First-principles data

compound	case	method	remark	O K-edge absorption threshold (taken at a cross-section of 0.25 Mb) [eV]	intensity-weighted mean energy of the O K-edge absorption (528–548 eV) [eV]	O K-edge XAS peak position (1st of 3 peaks) [eV]	O K-edge XAS peak position (peak 2 of 3) [eV]	O K-edge photoabsorption peak location (no. 3 of 3) [eV]
amorphous Ga-Zn-O with Ga:Zn = 1:1	O atom (of a hydroxyl; neighbours Ga at 1.83 Å (which has 4 O), Ga at 1.92 Å (5 O); H at 1.013 Å; 1.01 Å from the defect) at interstitial H (charge +1; as a hydroxyl; nearest metals Zn at 2.5 Å, Ga at 2.5 Å, Ga at 2.5 Å, Ga at 2.6 Å and Zn at 2.8 Å), 1 eV broadening, energy scale calibrated to ZnO's measured peak	LAK with a full core hole on r2SCAN geometries	such values missed their lab check; a learned potential made the glass; includes a lasting rearrangement of the glass	533.97	540.08	535.5	539.3	541.5